Calculated properties

formula  symmetry  case  functional  result
Na4LiH5  Immm  -  DFT-r2SCAN  weight fraction released as H₂ in the first step 3.88 %
cubic MnTiW₂  F4̄3m  j: 0.9, double counting: fixed, bands: r2scan, kelvin: 600  r2SCAN+DMFT at 600 K with J = 0.9 eV and a fixed double counting  proportion of states on the magnetic ions at the poorer edge of the DMFT band gap, defined as 0 if the gap is absent or set by a broad band 0.00 %
orthorhombic P₄Pt₃  Pca2₁  -  r2SCAN+rVV10  mean atomic volume 16 Å^3/atom
monoclinic RuSi₃W₂  P2₁  -  DFT-r2SCAN  ρ 10.96 g/cc; energy relative to the most stable decomposition products 107 meV per atom; atomization energy per atom 6.31 eV atom⁻¹; N(E_F) 0.40 per eV per atom
orthorhombic Ni₄Pd  Immm  (013) face  r2SCAN+rVV10  surface formation energy 2.4 J/m^2
tetragonal PbW₃  P4/mmm  -  DFT-r2SCAN  mean atomic volume 20 Å^3/atom
rhombohedral InSbTe₂  R3̄m  -  r2SCAN+rVV10  net magnetic moment μ 0.0 μB per atom
cubic As₉Ga₆Li  F4̄3m  -  DFT-r2SCAN  B_0 60 GPa
rhombohedral Ir₄Si₃  R3̄m  -  DFT-r2SCAN  formation energy from the elements -0.7 eV atom⁻¹
rhombohedral FeInO₃  R3m  transition: Néel  HSE06 fit to orders  HSE06 Weiss constant from a fit to ordered spin states -1106 K
triclinic GeO₁₈Ru₃SbSr₆  P1  -  DFT-r2SCAN  ρ 5.85 g/cc; atomization energy per atom 5.19 eV atom⁻¹
tetragonal Fe₂LaSi₂  I4/mmm  (103) face, NM calculation  DFT-PBEsol  work function 3.9 eV